Calculated properties

Formula & Symmetry & Case & Functional & Remark & Result \\
\hline
In2Ti2O7 & Fd-3m & - & r²SCAN & - & mass density 5.91 g/cm³; decomposition energy ΔE$_{d}$ (compound minus competing phases) 111 meV per atom; E$_{coh}$ 5.64 eV atom⁻¹ \\
Y$_{5}$GaS$_{4}$ & I4/m & - & RPBE & - & energy of nitrogen adsorption with the revised Perdew–Burke–Ernzerhof (RPBE) functional -0.25 eV \\
Tl2ZrS3 & P21/m & - & r2SCAN+rVV10 & - & formation energy -1.19 eV atom⁻¹ \\
TiV$_{4}$MoO$_{9}$ & P321 & (01$\bar{1}$2) face & r²SCAN & on the second side of (01−12), nearest to Mo and O & ΔE‡_diss(H$_{2}$*, r²SCAN) 0.38 eV; energy of the H$_{2}$ dissociation transition state with the r2SCAN functional -0.04 eV \\
Ag$_{4}$Cd$_{2}$Al$_{3}$ & R3m & - & r2SCAN, harmonic & - & r2SCAN-calculated lowest optical vibrational frequency at Γ (minus sign for imaginary modes) 31 cm^-1; largest vibrational wavenumber at the Brillouin-zone centre (r2SCAN, LO shift omitted) 284 cm^-1; lowest cell-doubling phonon frequency (r2SCAN, negative if imaginary) 17 cm^-1; softest unstable phonon frequency calculated with the r2SCAN functional (negative, or 0 if there is none) 0 cm^-1; r²SCAN maximum phonon frequency ω$_{max}$ 284 cm^-1; r2SCAN phonon frequency averaged over all modes 135 cm^-1 \\
Pt$_{3}$Ga$_{2}$Si$_{4}$ & I4/mmm & - & r²SCAN & - & mass density 9.44 g/cm³; decomposition energy ΔE$_{d}$ (compound minus competing phases) -5 meV per atom; E$_{coh}$ 5.14 eV atom⁻¹; density of states at the Fermi level 0.22 per eV per atom \\
Hg2In8SnSe3S13 & R3m & - & r2SCAN+rVV10 & - & G 22 GPa; elastic modulus (E) 60 GPa \\
Sr3ScAlN4 & Pnna & - & HSE & - & theoretical smallest valence-to-conduction band separation at the same k-point 2.77 eV; theoretical E$_{g}$^SOC 2.67 eV \\